compound  case  theory  remark  ligand uptake energy (negative = exothermic) [eV]
a-ZrF4  reaction ZrBr3* + F* + SiBr4(g) → ZrBr4* + SiFBr3(g) at a top Zr atom (originally bonded to 6 F), simulation cell with a 1.39 nm² cross-section parallel to the surface  rev-vdW-DF2//r2SCAN+rVV10  not checked against measurements; a state may be metastable; one site of one small amorphous model  0.44
β-ZrF4(100) decorated with a single ZrF4 unit  reaction Zr(NMe2)3* + F* + HNMe2(g) → Zr(NMe2)4* + HF(g) at the added Zr atom (originally bonded to 6 F), simulation cell with a 1.54 nm² cross-section parallel to the surface  HSE06-D3(BJ)//r2SCAN+rVV10  not checked against measurements; a state may be metastable  1.63
F-terminated m-HfO2(-111) (18.3 F nm⁻²)  reaction Hf* + F* + HCOOH(g) → Hf(HCOO)* + HF(g) at a top Hf atom (originally bonded to 6 F; already out on the surface, 6.3 Å from its lattice site), rebuilt surface geometry, in-plane cell area 1.31 nm²  HSE06-D3(BJ)//r2SCAN+rVV10  not checked against measurements; includes a rearrangement of the surface; the surface has many rebuilt forms, and lower ones may exist; the surface is metastable, as it has a lower form  -0.23
rutile SnO2(110) fluorinated to a coverage of 9.3 F atoms/nm²  reaction Sn* + pyridine(g) → Sn(py)* (py = pyridine) at a top Sn atom (originally bonded to 5 O and 1 F), simulation cell with a 1.29 nm² cross-section parallel to the surface  r2SCAN+rVV10  not checked against measurements; a state may be metastable; sensitive to the slab's thickness  0.33
GaF3(01-12) at its sixfold site  reaction Ga* + F* + CH3OH(g) → Ga(OCH3)* + HF(g) at a top Ga atom (originally bonded to 6 F), 2.01 nm² cell  HSE06-D3(BJ)//r2SCAN+rVV10  not checked against measurements; a state may be metastable  -0.24
a-SiO2 with 1.4 free OH/nm²  reaction Si* + Hhfac(g) → Si(hfac)* + H* (on O) at a top Si atom (originally bonded to 4 O), simulation cell with a 1.45 nm² cross-section parallel to the surface  ωB97M-V//r2SCAN+rVV10  not checked against measurements; a state may be metastable; another Si also takes a fifth neighbour, which the equation doesn't show; one patch of a glass that a learned potential made; the site is in a strained three-membered ring; the surface is metastable, as it has a lower form  -1.64
α-AlF3(11-20) surface  reaction Al* + F* + Zn(C2H5)2(g) → Al(C2H5)* + ZnF(C2H5)(g) at a top Al atom (originally bonded to 5 F), simulation cell with a 1.39 nm² cross-section parallel to the surface  rev-vdW-DF2//r2SCAN+rVV10  not checked against measurements  0.50
(001) surface of CuCl2  reaction Cu(PEt3)* + PEt3(g) → Cu(PEt3)2* at a top Cu atom (originally bonded to 4 Cl), simulation cell with a 1.67 nm² cross-section parallel to the surface  RPBE//r2SCAN+rVV10  not checked against measurements; a lower magnetic state may exist; a state may be metastable; a structure isn't fully relaxed; another spin state is close in energy; includes a change of distant moments; its electronic state is in doubt  -0.36
bare (111) facet of bixbyite-structured In2O3  reaction In* + iPrOH(g) → In(OiPr)* + H* (on O) at a top In atom (originally bonded to 5 O), simulation cell with a 1.78 nm² cross-section parallel to the surface  HSE06-D3(BJ)//r2SCAN+rVV10  not checked against measurements; a state may be metastable  -1.65